Computed values

We ran BEEF-vdW on the (110) face of RhLaGe [No. 109] (12.2 Å thick) (remark: doubtful: it includes the strain energy of another functional's geometry) and found that its surface energy per unit area is 1.05 J m⁻².
When the (10-10) surface of BaRh2In [R-3m] (6.7 Å film) is calculated with DFT-LDA, the electronic DOS in a window of about ±0.2 eV centered on the Fermi energy is 0.979 states/eV per atom.
We ran MS-PBEl on the neutral W vacancy (6-fold site) in MoW2TaAs6 [No. 8] (30-atom supercell, elemental reference states) (remark: doubtful: it includes the strain energy of another functional's geometry) and found that its defect formation energy is 1.89 eV.
When a nanosheet of WO2F2 [No. 9] (layer number N = 1) is calculated with rSCAN, the ionization potential is 9.34 eV.
We ran DFT (r2SCAN) on the (001) face of FeMgF4 [No. 15] (7.1 Å thick) and found that its calculated E_gap is 0.98 eV.
We ran DFT (r2SCAN) on a nanosheet of Bi2Te3 and found that its ionization potential is 5.48 eV.
We ran hybrid DFT (HSE06) on the neutral Br vacancy (14-fold site) in BaHBr2 [No. 10] (supercell size: 32 atoms) and found that its calculated maximum gap around the Fermi energy is 4.162 eV, its calculated occupied-unoccupied gap is 1.076 eV, its total spin magnetic moment of the cell is 1 Bohr magnetons and its largest single-site spin moment (m_max) is 0.040 Bohr magnetons.
When a Be-on-Co substitution in fct PtCo (substituted fraction x = 1/16) is calculated with HISS (remark: doubtful: the cells may be in different spin or electronic states, so their differences needn't come from the stated change), the electronic DOS in a window of about ±0.4 eV centered on the Fermi energy is 0.301 states/eV per atom, the spin polarisation in the vicinity of the Fermi level is -32.86 % and the total spin magnetic moment of the cell is 38.45 Bohr magnetons.
When the (110) surface of Zr4CN3 [P4/mmm] (11.5 Å film) is calculated with hybrid DFT (HSE06), the electronic DOS in a window of about ±0.2 eV centered on the Fermi energy is 0.299 states/eV per atom.
When Sn2CdMg3O8 [No. 6] is calculated with TASK, the calculated E_gap is 4.03 eV.
We ran DFT (r2SCAN) on the neutral Ba vacancy (site 1 of 2) in Ba8Sb5Te [No. 82] (supercell size: 28 atoms) and found that its average outward movement of the atoms coordinating the defect site is -0.015 Å and its max. displacement of host atoms is 0.519 Å.
We ran mBEEF on SnCuNiSc [No. 216] and found that its electronic DOS in a window of about ±0.4 eV centered on the Fermi energy is 0.391 states/eV per atom.
When Co substituting for Ni (site 1 of 2) in FePdNi6 [P-6m2] (1 in 18) is calculated with DFT (r2SCAN), the electronic DOS in a window of about ±0.4 eV centered on the Fermi energy is 0.978 states/eV per atom, the spin polarisation in the vicinity of the Fermi level is -70.02 %, the total spin magnetic moment of the cell is 24.54 Bohr magnetons and the largest single-site spin moment (m_max) is 3.234 Bohr magnetons.
We ran MS-B86bl on the (10-10) face of GaRu3Ti2 [No. 164] (11.1 Å thick) (remark: doubtful: it includes the strain energy of another functional's geometry) and found that its surface energy per unit area is 2.73 J m⁻².
We ran GAM on a Pb-on-In substitution in In2GeSiO7 [No. 8] (substituted fraction x = 1/6) and found that its total spin magnetic moment of the cell is 0.926 Bohr magnetons and its largest single-site spin moment (m_max) is 0.256 Bohr magnetons.
When Rb3RhH6 [Fm-3m] is calculated with hybrid DFT (HSE06), the formation energy is -0.38 eV atom⁻¹.
When GaNb4Sb2 [No. 140] is calculated with PET-OMat-S (machine-learned potential), the formation energy is -0.30 eV atom⁻¹.
When a Li-on-Cu substitution in Cu2Au3 [No. 139] (substituted fraction x = 1/10) is calculated with DFT (r2SCAN), the electronic DOS in a window of about ±0.4 eV centered on the Fermi energy is 0.247 states/eV per atom.
When a Hg-on-Ga substitution in GaIn3Te4 [No. 65] (substituted fraction x = 1/4) is calculated with vdW-DF2, the electronic DOS in a window of about ±0.4 eV centered on the Fermi energy is 0.411 states/eV per atom.
When SnLa2O [No. 129] is calculated with SevenNet-0 (machine-learned potential), the formation energy is -1.94 eV atom⁻¹.
We ran hybrid DFT (HSE06) on Cd substituting for Nb (5-fold site) in γ-Nb4N3 [I4/mmm] (1 in 20) and found that its electronic DOS in a window of about ±0.4 eV centered on the Fermi energy is 0.309 states/eV per atom.
When the (010) face of Al2GaCuRh2Hf3 [No. 38] (6.2 Å thick) is calculated with DFT-LDA, the E_vac − EF is 4.05 eV.
We ran HSE03 on the (001) face of BiBaBO4 [No. 12] (12.8 Å thick) and found that its calculated smallest direct gap is 4.467 eV.
When Mo5NbTaP7 [No. 156] is calculated with DFT (r2SCAN), the a-axis lattice constant is 3.259 Å and the lattice parameter c is 22.56 Å.